A neutral nitrogen interstitial (N$_{\mathrm{i}}$) in Ti$_{5}$Ir$_{3}$ in P6$_{3}$/mcm (32-atom simulation cell) was studied in r2SCAN, where its displacement d$_{max}$ of the most displaced host atom equals 0.068 Å.
A neutral hydrogen interstitial (H$_{\mathrm{i}}$) in InGa$_{2}$AlSb$_{4}$ in I$\bar{4}$2m (32-atom simulation cell) was studied in r2SCAN, where its displacement d$_{max}$ of the most displaced host atom equals 0.504 Å.
Within r2SCAN, a neutral nitrogen interstitial (N$_{\mathrm{i}}$) in Sr$_{2}$Au$_{3}$CuGa$_{4}$ in C222 (30-atom simulation cell) is found to have a displacement d$_{max}$ of the most displaced host atom of 0.396 Å.
Within r2SCAN, the neutral zirconium self-interstitial (Zr$_{\mathrm{i}}$) in SnZr$_{2}$MoS$_{8}$ in C2/m (24-atom simulation cell) is found to have a displacement d$_{max}$ of the most displaced host atom of 0.199 Å.
A neutral hydrogen interstitial (H$_{\mathrm{i}}$) in AuSb$_{2}$F$_{12}$ in P$\bar{1}$ (30-atom simulation cell) was studied in rVV10, where its displacement d$_{max}$ of the most displaced host atom equals 0.558 Å.
Within r2SCAN, the neutral magnesium self-interstitial (Mg$_{\mathrm{i}}$) in SrMg$_{2}$WN$_{4}$ in Pmn2$_{1}$ (32-atom simulation cell) is found to have a displacement d$_{max}$ of the most displaced host atom of 0.766 Å.
A neutral carbon interstitial (C$_{\mathrm{i}}$) in RhZn$_{15}$ in P312 (48-atom simulation cell) was studied in r2SCAN, where its displacement d$_{max}$ of the most displaced host atom equals 0.176 Å.
Within r2SCAN, a neutral antimony antisite on the gallium site (Sb$_{\mathrm{Ga}}$) (site 6 of 6) in Ga$_{3}$AlN$_{2}$Sb$_{2}$ in P1 (32-atom simulation cell) is found to have a displacement d$_{max}$ of the most displaced host atom of 0.291 Å.